Computed values

- Hf2Ga3 (Fdd2), r2SCAN structure, axes c < a < b: PBEsol + Boltzmann transport with a constant mean free path (remark: not checked against measurements) transverse orbital magnetoresistance Δρ/ρ at Bλ = 100 T nm (averaged over three axes) 1.5 %, transverse orbital magnetoresistance Δρ/ρ at Bλ = 1000 T nm (averaged over three axes) 38 %, ordinary (orbital) longitudinal magnetoresistance averaged over three axes at a field–mean-free-path product of 100 T nm 0.56 %, ordinary (orbital) longitudinal magnetoresistance averaged over three axes at a field–mean-free-path product of 1000 T nm 15 %
- Hf2PdH2 (I4/mmm), r2SCAN structure: HSE06 + Boltzmann transport with a constant mean free path (remark: not checked against measurements) transverse orbital magnetoresistance Δρ/ρ at Bλ = 100 T nm (averaged over three axes) 1.0 %, transverse orbital magnetoresistance Δρ/ρ at Bλ = 1000 T nm (averaged over three axes) 31 %, ordinary (orbital) longitudinal magnetoresistance averaged over three axes at a field–mean-free-path product of 100 T nm 0.54 %, ordinary (orbital) longitudinal magnetoresistance averaged over three axes at a field–mean-free-path product of 1000 T nm 15 %
- Mg4Rh7As6 (Im-3m), r2SCAN structure: PBEsol + Boltzmann transport with a constant mean free path (remark: not checked against measurements) transverse orbital magnetoresistance Δρ/ρ at Bλ = 100 T nm (averaged over three axes) 3.5 %, transverse orbital magnetoresistance Δρ/ρ at Bλ = 1000 T nm (averaged over three axes) 65 %, ordinary (orbital) longitudinal magnetoresistance averaged over three axes at a field–mean-free-path product of 100 T nm 1.4 %, ordinary (orbital) longitudinal magnetoresistance averaged over three axes at a field–mean-free-path product of 1000 T nm 22 %
- Li2AuBi (F-43m), r2SCAN structure: r2SCAN with spin–orbit coupling + Boltzmann transport with a constant mean free path (remark: not checked against measurements; the lattice has imaginary phonons at 295 K in one or more functionals) transverse orbital magnetoresistance Δρ/ρ at Bλ = 100 T nm (averaged over three axes) 1.8 %, transverse orbital magnetoresistance Δρ/ρ at Bλ = 1000 T nm (averaged over three axes) 89 %, ordinary (orbital) longitudinal magnetoresistance averaged over three axes at a field–mean-free-path product of 100 T nm 1.3 %, ordinary (orbital) longitudinal magnetoresistance averaged over three axes at a field–mean-free-path product of 1000 T nm 41 %
- CaRhSn2 (Cmcm), r2SCAN structure, axes a < c < b: HSE06 + Boltzmann transport with a constant mean free path (remark: not checked against measurements) transverse orbital magnetoresistance Δρ/ρ at Bλ = 100 T nm (averaged over three axes) 2.1 %, transverse orbital magnetoresistance Δρ/ρ at Bλ = 1000 T nm (averaged over three axes) 37 %, ordinary (orbital) longitudinal magnetoresistance averaged over three axes at a field–mean-free-path product of 100 T nm 0.71 %, ordinary (orbital) longitudinal magnetoresistance averaged over three axes at a field–mean-free-path product of 1000 T nm 12 %
- La2Ni2In (Pbam), r2SCAN structure, axes c < a < b: HSE06 + Boltzmann transport with a constant mean free path (remark: not checked against measurements) transverse orbital magnetoresistance Δρ/ρ at Bλ = 100 T nm (averaged over three axes) 3.6 %, transverse orbital magnetoresistance Δρ/ρ at Bλ = 1000 T nm (averaged over three axes) 72 %, ordinary (orbital) longitudinal magnetoresistance averaged over three axes at a field–mean-free-path product of 100 T nm 1.2 %, ordinary (orbital) longitudinal magnetoresistance averaged over three axes at a field–mean-free-path product of 1000 T nm 21 %
- Nb3Ga2 (P4/mbm), r2SCAN structure: HSE06 + Boltzmann transport with a constant mean free path (remark: not checked against measurements) transverse orbital magnetoresistance Δρ/ρ at Bλ = 100 T nm (averaged over three axes) 1.4 %, transverse orbital magnetoresistance Δρ/ρ at Bλ = 1000 T nm (averaged over three axes) 38 %, ordinary (orbital) longitudinal magnetoresistance averaged over three axes at a field–mean-free-path product of 100 T nm 0.44 %, ordinary (orbital) longitudinal magnetoresistance averaged over three axes at a field–mean-free-path product of 1000 T nm 7.4 %
- ZrCuSiAs (P4/nmm), r2SCAN structure: r2SCAN with spin–orbit coupling + Boltzmann transport with a constant mean free path (remark: not checked against measurements) transverse orbital magnetoresistance Δρ/ρ at Bλ = 100 T nm (averaged over three axes) 2.9 %, transverse orbital magnetoresistance Δρ/ρ at Bλ = 1000 T nm (averaged over three axes) 99 %, ordinary (orbital) longitudinal magnetoresistance averaged over three axes at a field–mean-free-path product of 100 T nm 1.4 %, ordinary (orbital) longitudinal magnetoresistance averaged over three axes at a field–mean-free-path product of 1000 T nm 46 %
- V3Co (Pm-3n), r2SCAN structure: HSE06 + Boltzmann transport with a constant mean free path (remark: not checked against measurements) transverse orbital magnetoresistance Δρ/ρ at Bλ = 100 T nm (averaged over three axes) 1.3 %, transverse orbital magnetoresistance Δρ/ρ at Bλ = 1000 T nm (averaged over three axes) 39 %, ordinary (orbital) longitudinal magnetoresistance averaged over three axes at a field–mean-free-path product of 100 T nm 0.28 %, ordinary (orbital) longitudinal magnetoresistance averaged over three axes at a field–mean-free-path product of 1000 T nm 3.5 %
- B2 LaMg (Pm-3m), r2SCAN structure: r2SCAN + Boltzmann transport with a constant mean free path (remark: not checked against measurements) transverse orbital magnetoresistance Δρ/ρ at Bλ = 100 T nm (averaged over three axes) 0.47 %, transverse orbital magnetoresistance Δρ/ρ at Bλ = 1000 T nm (averaged over three axes) 11 %, ordinary (orbital) longitudinal magnetoresistance averaged over three axes at a field–mean-free-path product of 100 T nm 0.25 %, ordinary (orbital) longitudinal magnetoresistance averaged over three axes at a field–mean-free-path product of 1000 T nm 7.6 %
- LuNiC2 (Amm2), r2SCAN structure, axes a < b < c: HSE06 + Boltzmann transport with a constant mean free path (remark: not checked against measurements; the lattice has imaginary phonons at 295 K in one or more functionals) transverse orbital magnetoresistance Δρ/ρ at Bλ = 100 T nm (averaged over three axes) 0.51 %, transverse orbital magnetoresistance Δρ/ρ at Bλ = 1000 T nm (averaged over three axes) 20 %, ordinary (orbital) longitudinal magnetoresistance averaged over three axes at a field–mean-free-path product of 100 T nm 0.18 %, ordinary (orbital) longitudinal magnetoresistance averaged over three axes at a field–mean-free-path product of 1000 T nm 10 %
- SrNi5P3 (Cmcm), r2SCAN structure, axes a < c < b: LAK + Boltzmann transport with a constant mean free path (remark: not checked against measurements) transverse orbital magnetoresistance Δρ/ρ at Bλ = 100 T nm (averaged over three axes) 2.5 %, transverse orbital magnetoresistance Δρ/ρ at Bλ = 1000 T nm (averaged over three axes) 61 %, ordinary (orbital) longitudinal magnetoresistance averaged over three axes at a field–mean-free-path product of 100 T nm 1.2 %, ordinary (orbital) longitudinal magnetoresistance averaged over three axes at a field–mean-free-path product of 1000 T nm 17 %